Crystal; System; Functional; Remark; Result
interfacial C in the Cu(111)/Ti-TiN(111) coincidence interface (Ti-terminated TiN); one impurity atom per 0.66 nm², near-coincidence match of 4:3 surface cells, in-plane rotation 30°, misfit accommodated by straining TiN -2.4% and -2.4%; r²SCAN; "this method missed its lab check; an idealized interface, with no sites tried inside the TiN; the conductor would break within itself first"; "solute-induced change in the work of separation per solute atom in the Rice-Wang model, solute on the Cu side after fracture (negative = embrittling) 2.07 eV; change in work of separation per unit area (solute on the Cu fracture surface) 0.50 J/m^2"
the aqueous equilibrium [TaO(OH)3(H2O)2] + HCO3⁻ + H⁺ ⇌ [Ta(HCO3)(OH)4(H2O)] + H2O; ligand, in any protonation state: carbonate; PBE0-D3(BJ)/SMD//B3LYP-D4 with no outer waters and a literature proton hydration energy; not checked against measurements, and ωB97M-V/SMD's mean absolute error on binding constants is 8.1 log units; decadic logarithm of K_eq at 25 °C 9.4
one Cr atom on free-standing monolayer 1H-TaS2 with O in place of one S of the upper face; -; r2SCAN+rVV10 on rev-vdW-DF2 geometries; "not checked against measurements; noisy, as this method makes the sheet falsely magnetic"; "penetration barrier from above, relative to the landing site 3.19 eV; energy barrier for penetration through the sheet from below, measured from the landing site 3.15 eV"
single As dopant replacing a host atom 4.6 Å under the Mo(100) surface; -; RPBE on rescaled rev-vdW-DF2 geometries; the same calculation in rev-vdW-DF2 missed its lab check on pure metals; E_form(As_Mo) with respect to AsH3(g) − 3/2 H2(g) and solid Mo 0.46 eV
isolated Fe⁰–Hf⁰ atom pair; classical trajectories on the repulsive branch of the lowest potential curve found, at the stated c.m. energy; scalar-relativistic r2SCAN; not checked against measurements; "σ_MT(E = 100 eV) 3.77 Å²; σ_MT(E = 300 eV) 2.53 Å²; σ_MT(E = 1000 eV) 1.50 Å²; σ_MT(E = 3000 eV) 0.837 Å²"
InGaZnO4 (amorphous, low density, 5.24 g/cm³); "In atom (bonded to 4 O; 3.94 Å from the defect) at an O vacancy holding two H (charge 0; as two H on metals; the missing O was bonded to 2 Ga and 2 Zn; nearest metals Ga at 1.8 Å, Zn at 2.1 Å, Ga at 2.7 Å, Zn at 2.7 Å and Zn at 3.6 Å)"; LAK on r2SCAN geometries; "such values missed their lab check, which had only other elements; a learned potential made the glass; includes a lasting rearrangement of the glass; the sign means little, as η is near 1"; ¹¹⁵In NQCC (C_Q) -375 MHz
β-Si3N4(0001) covered with NH2 (6.0 nm⁻²) and NH (6.0 nm⁻²); "band of the rock of NH2 bonded to two Si (one mode per cell) at the reacting site before the step N-MoCl4* + NH3 → N-MoCl3(NH2)* + HCl (earlier: MoCl5 binds at N-H and loses Cl as HCl; one surface proton had also moved), supercell cross-section 1.5 nm²"; GGA-PBEsol; "not checked against measurements; less sure, as it couples to atoms that were held"; per-cell infrared absorption intensity for light polarized normal to the surface 3.3 km/mol
transition structure for gas-phase silyl-group transfer between Al(CH3)2Cl and SiH2Cl2 to form Al(SiHCl2)(CH3)2 and HCl; S = 0 pathway; ωB97X-D3(BJ); -; "interatomic distance R(Al-Cl) of the cleaving bond 2.48 Å; Mayer bond order (MBO) of the Al–Cl bond being broken 0.46; interatomic distance R(H-Si) of the cleaving bond 2.11 Å; Mayer bond order (MBO) of the H–Si bond being broken 0.21; r(Al–Si) for the bond being formed 2.53 Å; BO_Mayer(Al–Si) of the forming bond 0.56"
removal of one fluorine atom from an isolated Mo(CF3)F5 molecule to leave Mo(CF3)F4; -; ωB97M-V//ωB97X-D3(BJ); not checked against measurements; bond cleavage energy at 0 K 3.33 eV
bare Ru(0001) slab; F atom (bonded to C, and to Ru of the surface) of intact adsorbed CF2, coverage 0.99 × 10¹⁴ cm⁻²; PBEsol ΔSCF on r2SCAN+rVV10 geometries; its lab check passed, but had no case like this; binding energy of the F 1s photoemission line (zero at the Fermi level, calibrated using one measured line) 685.14 eV
amorphous In-Zn-O with In:Zn = 1:3; "O atom (bonded to 1 In and 3 Zn; to 1 In and 4 Zn without the defect; 3.22 Å from the defect) at an O vacancy (charge +2; the missing O was bonded to 2 In and 2 Zn; nearest metals In at 1.6 Å, Zn at 2.8 Å, In at 2.8 Å, Zn at 3.2 Å and Zn at 3.2 Å)"; LAK on r2SCAN geometries; "such values missed their lab check; a learned potential made the glass; includes a lasting rearrangement of the glass"; ¹⁷O quadrupole coupling C_Q (eQV_zz/h) -2.09 MHz
reaction MoF2(NH2)(g) + e⁻ → MoF(NH2)(g) + F⁻(g); -; CCSD(T)//ωB97X-D3(BJ); not checked against measurements; thermochemical threshold at 0 K 2.12 eV